Computed values

r2SCAN run on Sn2InFeO6 in R3 finished: average C_abs/V of a small sphere in water (λ = 700–1350 nm) = 27.7 μm² per μm³, average C_abs/V of a small sphere in water (λ = 400–700 nm) = 6.4 μm² per μm³
r2SCAN run on Ba4Ir6O19 in I23, wavelength: 633, thickness: 10 finished: average C_abs/V of a small sphere in water (λ = 700–1350 nm) = 14.6 μm² per μm³, avg. imaginary dielectric constant from band-to-band transitions (800–2500 nm) = 19.6
r2SCAN run on Sc4Ca3O8 in R-3m finished: average C_abs/V of a small sphere in water (λ = 700–1350 nm) = 45.3 μm² per μm³, average C_abs/V of a small sphere in water (λ = 400–700 nm) = 7.4 μm² per μm³
r2SCAN run on TiLiO2 in I41/amd finished: average C_abs/V of a small sphere in water (λ = 700–1350 nm) = 10.3 μm² per μm³, average C_abs/V of a small sphere in water (λ = 400–700 nm) = 38.3 μm² per μm³
r2SCAN run on layered perovskite MoSr2O4 finished: average C_abs/V of a small sphere in water (λ = 700–1350 nm) = 16.8 μm² per μm³, average C_abs/V of a small sphere in water (λ = 400–700 nm) = 10.0 μm² per μm³
r2SCAN run on L12 AlCu3 in Pm-3m finished: average C_abs/V of a small sphere in water (λ = 700–1350 nm) = 0.7 μm² per μm³, average C_abs/V of a small sphere in water (λ = 400–700 nm) = 24.5 μm² per μm³
r2SCAN run on Sr3V2WO9 in P4/mmm finished: average C_abs/V of a small sphere in water (λ = 700–1350 nm) = 30.3 μm² per μm³, average C_abs/V of a small sphere in water (λ = 400–700 nm) = 8.7 μm² per μm³